When the (110) surface of MnRuNiGa (space group F-43m) (6.2 Å film) is calculated with r2SCAN meta-GGA, the calculated band-gap energy is 0.00 eV. We ran HSE06 hybrid DFT on the neutral O_i defect in high-pressure hexagonal Li2CO3 (36-atom cell) and found that its maximum atomic displacement in the host lattice is 0.713 angstrom.